Simulation summary

## LaYCu2Sb4 (space group P4mm), Ba substituting for La, 1 in 4
DFT-PBEsol results
N(E) within ~0.4 eV of E$_F$: 0.316 states/eV per atom

## PtTl2 (space group I4/mcm), neutral Tl interstitial, 24-atom cell
DFT (LDA) results
N(E) within ~0.4 eV of E$_F$: 0.434 states/eV per atom

## ScNb$_2$VB$_4$ (space group Amm2), Mn$_{\mathrm{V}}$ defect, 1 in 4
DFT-r2SCAN results
N(E) within ~0.4 eV of E$_F$: 0.425 states/eV per atom
spin polarization near the Fermi level: 3.10 %
net spin magnetisation per cell: 2.022 μB
largest local spin magnetic moment μ$_{spin}$: 2.723 μB

## TaSi$_3$C$_2$Ge$_2$ (space group Pm), B$_{\mathrm{C}}$ defect (4-fold site), 25% B
r²SCAN+SOC results
N(E) within ~0.4 eV of E$_F$: 0.242 states/eV per atom

## TiNbCo$_3$Al$_3$ (space group R$\bar{3}$m), Mn$_{\mathrm{Co}}$ defect, 1 in 12
DFT-PBEsol results
N(E) within ~0.4 eV of E$_F$: 0.759 states/eV per atom
spin polarization near the Fermi level: -4.71 %
largest local spin magnetic moment μ$_{spin}$: 2.230 μB

## Mg$_{14}$AgSb (space group P$\bar{6}$m2), neutral Sb$_{\mathrm{Mg}}$ defect (next to 2 Ag and 10 Mg), 32-atom cell
DFT (LDA) results
N(E) within ~0.4 eV of E$_F$: 0.358 states/eV per atom

## ZrTi$_2$SnS$_8$ (space group C2/m), Cl$_{\mathrm{S}}$ defect (site 4 of 4), 6.25% Cl
PBE+D3(BJ) results
N(E) within ~0.4 eV of E$_F$: 0.192 states/eV per atom

## AgHf$_2$Sb$_3$ (space group P$\bar{4}$m2), Nb$_{\mathrm{Hf}}$ defect, 1 in 8
DFT-r2SCAN results
N(E) within ~0.4 eV of E$_F$: 0.447 states/eV per atom

## VCrCSi (space group R3m), Ta$_{\mathrm{V}}$ defect, 25% Ta
DFT (LDA) results
N(E) within ~0.4 eV of E$_F$: 0.996 states/eV per atom
spin polarization near the Fermi level: 0.54 %
net spin magnetisation per cell: 1.109 μB
largest local spin magnetic moment μ$_{spin}$: 0.291 μB

## C54 titanium digermanide (space group Fddd), neutral O$_{\mathrm{i}}$ defect, 36-atom cell
DFT-PBEsol results
N(E) within ~0.4 eV of E$_F$: 0.387 states/eV per atom

## ordered Sn$_{0.25}$Ge$_{0.75}$ (space group P3m1), P$_{\mathrm{Ge}}$ defect (next to 1 Ge and 3 Sn), 1 in 27
DFT-r2SCAN results
N(E) within ~0.4 eV of E$_F$: 0.126 states/eV per atom

## Be$_2$YNbSi$_2$ (space group P$\bar{3}$m1), neutral Be$_{\mathrm{Si}}$ defect, under +2% of biaxial strain in the (0001) plane (on the ordered crystal's own axes), 24-atom cell
DFT-r2SCAN results
N(E) within ~0.4 eV of E$_F$: 0.292 states/eV per atom

## LaCu$_2$Ni$_3$ (space group P6/mmm)
DFT (LDA) results
N(E) within ~0.4 eV of E$_F$: 0.617 states/eV per atom
energy relative to the composition-weighted average of LaNi$_5$ and LaCu$_5$ in their P6/mmm forms: -16.28 meV atom⁻¹

## AlB2-type titanium diboride (space group P6/mmm)
r²SCAN+D3(BJ)-ATM results
N(E) within ~0.4 eV of E$_F$: 0.120 states/eV per atom

## NbMo2 (space group P-3m1), Sn substituting for Nb, under +2.4% of biaxial strain in the (0001) plane ({111} on the underlying cubic axes), 16.7% Sn
DFT (LDA) results
N(E) within ~0.4 eV of E$_F$: 0.662 states/eV per atom

## tricobalt tetrasulfide (space group Fd$\bar{3}$m)
DFT-PBE results
N(E) within ~0.4 eV of E$_F$: 0.662 states/eV per atom